Computed values

* C2F6O3 (P-1), at 6 GPa: PET-OMat-S+D3(BJ) (machine-learned potential) softest optical mode frequency at q = 0 (negative if unstable) 59.69 cm-1
* α-Ti, +1.2% biaxial strain in the (10-10) plane: DFT-HSE06 softest optical mode frequency at q = 0 (negative if unstable) 34.98 cm-1
* NbRu3RhAl3 intermetallic (Amm2): MACE-MPA-0 (machine-learned potential) softest optical mode frequency at q = 0 (negative if unstable) 136.5 cm-1
* Sr2PdLiN (P4/mmm): HSE12 softest optical mode frequency at q = 0 (negative if unstable) 53.84 cm-1